ωB97X-D3(BJ) predicts that gaseous CuF(dmap) (name: (1-dimethylamino-2-propoxo)fluorocopper) has a distance between Cu and F of 1.785 Å, a distance between Cu and O of 1.805 Å, a distance between Cu and N of 2.019 Å, a F-Cu-N bond angle of 104 degrees, a F-Cu-O bond angle of 166 degrees and a N-Cu-O bond angle of 89 degrees. ωB97X-D3(BJ) gives gaseous CuF(OH)⁻ (singlet, anion of: fluoro(hydroxo)copper) a distance between Cu and F of 1.829 Å, a distance between Cu and O of 1.837 Å and a F-Cu-O bond angle of 177 degrees.